Calculated properties

HSE06 gives YAl2Ga2N5 (space group R3m) (cell parameters taken from ScAl2Ga2N5) a calculated minimum direct band gap of 3.370 eV.

In experiments on TiSi2 (C54, Fddd), the density is 4.04 g/cm³. r2SCAN gives titanium disilicide (space group P2_1/m) a cell parameter a of 3.529 Å, a b lattice parameter of 3.563 Å, a c lattice constant of 6.985 Å, a calculated density of 4.066 g/cm³, a mean nearest-neighbour (NN) spacing of 2.489 Å and a mean bond length at the Ti site for 10-fold coordination of 2.658 Å.

SevenNet-0 (machine-learned potential) gives Ba2CdO3 (space group P-3m1) a ΔEf of -2.00 eV atom⁻¹.

r2SCAN predicts that KScSe2 (space group R3m) has a volume per atom of 26.3 Å3/atom.

r2SCAN gives Pb4GeSn3 (space group P-43m) an average DOS within approximately ±0.2 eV of the Fermi level of 0.147 states/eV per atom.

PET-OMat-S (machine-learned potential) gives CdHgZnS3 (space group Cm) (remark: without LO-TO splitting) a highest Γ-point phonon frequency of 295 cm⁻¹.

LDA gives Al2AsSb (space group I-42d) (remark: doubtful) an electron effective mass m* of 0.33 m₀.

PET-OMat-S+D3(BJ) (machine-learned potential) predicts that K2Li2HfTe4 (space group C222) has a volume per atom of 32.1 Å3/atom.